Calculated properties

According to hybrid DFT (HSE06), Ga substituting for Sn in Ag6InSn [P-6m2, hexagonal] (1/6 substitution) has a substitution energy of 0.02 eV. According to DFT-PBEsol, Ni substituting for Pd in PdAu7 [Fm-3m, cubic] (1/4 substitution) has a substitution energy of 0.77 eV. According to DFT (LDA), Cu substituting for Mg in Mg2CdZn2Te5 [I-4m2, tetragonal] (1/10 substitution) (remark: doubtful: it includes the strain energy of another functional's geometry) has a substitution energy of 2.22 eV. At the DFT (r2SCAN) level, P substituting for N (next to 4 Ge) in HfGe5N8 [R-3m, rhombohedral] (1/16 substitution) shows a substitution energy of 2.08 eV. According to DFT-PBEsol, Y substituting for Bi in anti-ThCr2Si2-type La2BiO2 (1/5 substitution) has a substitution energy of 2.20 eV. At the SG4 level, Sn substituting for Sb (5-fold site) in Sr2Rh4BiSb3 [C222] (1 in 9) (remark: doubtful: it includes the strain energy of another functional's geometry) shows a substitution energy of 0.27 eV. According to DFT (r2SCAN), Ta substituting for Pt (site 1 of 3) in platinous sulfide [P42/m, tetragonal] (1/16 substitution) has a substitution energy of 0.96 eV. At the hybrid DFT (HSE06) level, Au substituting for Ag in chalcopyrite silver indium ditelluride (1/8 substitution) (remark: doubtful: it includes the strain energy of another functional's geometry) shows a substitution energy of 0.34 eV. At the DFT (r2SCAN) level, S substituting for Se (next to 2 Ti and 1 Zr) in a sheet of HfZrTi2Se8 (1 in 32) shows a substitution energy of -0.34 eV. At the DFT-PBEsol level, Nb substituting for Pt in platinum dinitride [Pa-3, cubic] (1/8 substitution) shows a substitution energy of -0.07 eV. At the vdW-DF2 level, Cd substituting for Ni in InNiO3 [R3c, rhombohedral] (1/8 substitution) (remark: doubtful: it includes the strain energy of another functional's geometry) shows a substitution energy of -0.15 eV. At the DFT (r2SCAN) level, Hg substituting for Al (next to 9 Al and 3 Pt) in PtCu3Al3 [R3m] (1 in 12) shows a substitution energy of 1.62 eV.